Task: estimate the DFT (r2SCAN) result for the silicon adatom on the silicon-terminated (021) face of C49-phase TiSi2 (ideal truncation of the bulk crystal) (remark: not checked against measurements; another, rearranged cut of this plane is lower; this ideal face wouldn't be stable in equilibrium).
Answer: effective energy of formation at 300 °C with respect to the bulk stoichiometric crystal -0.21 eV

Q: What does RPBE give for the Cu adatom on Al/Cu-terminated C2/m CuAl(100) (ideal cut, lowest-energy termination, cell with β = 125°) (remark: not checked against measurements; a lower form of the defect may exist; this ideal face wouldn't be stable in equilibrium)?
A: The effective energy of formation at 300 °C with respect to the bulk stoichiometric crystal is 0.68 eV.

Q: What does RPBE give for interstitial Si in RhSi (space group P213) (remark: not checked against measurements; its lowest form is Si on Rh's site plus Rh interstitial)?
A: The effective formation energy at 300 °C and exact stoichiometry is 4.51 eV and the pair binding energy (positive = bound) for Si on Rh's site and Rh interstitial is 2.58 eV.

Task: estimate the DFT (PBEsol) result for the Al adatom on Al/Sc-terminated C15 Al2Sc(110) (ideal cut, lowest-energy termination) (remark: not checked against measurements; this ideal face wouldn't be stable in equilibrium).
Answer: effective energy of formation at 300 °C with respect to the bulk stoichiometric crystal 0.00 eV